* BiCa2Sn in P4/mmm: HSE06 theoretical electronic band gap 0.00 eV
* Cu4Cd2SiGeS8 in Pm: SevenNet-l3i5 (machine-learned potential) (remark: without LO-TO splitting) top zone-centre optical mode 474 cm-1
* AcHNaSb in P-6m2: PBEsol theoretical electronic band gap 0.58 eV
* ordered Ag2S0.5Se0.5 in P4mm: BLYP (remark: doubtful: it relaxed to a cell whose proportions differ from the given one's by over 8%; without LO-TO splitting) top zone-centre optical mode 268 cm-1